Simulation summary

compound	space group	theory	result
Ba2KO6Re	P21/c	r²SCAN	3p orbital population per K atom (occupied states) 5.9; DOS-weighted average of E − E_VBM over occupied K 3p states -11.48 eV; 5p orbital population per Ba atom (occupied states) 5.9; DOS-weighted average of E − E_VBM over occupied Ba 5p states -10.62 eV; 5d orbital population per Re atom (occupied states) 3.8; DOS-weighted average of E − E_VBM over occupied Re 5d states -4.47 eV
Sc11Ir4In9	Cmmm	r²SCAN	5p orbital population per In atom (occupied states) 2.5; centre of gravity of the occupied In 5p states with respect to the Fermi energy -2.61 eV
ErPd2Si2	I4/mmm	r²SCAN	optical reflectivity R at 450 nm 43 %; optical reflectivity R at 550 nm 52 %; optical reflectivity R at 633 nm 59 %; optical reflectivity R at 650 nm 59 %
C13H8BrN3O	P-1	r²SCAN+rVV10	splitting of the top two valence bands 0.00 eV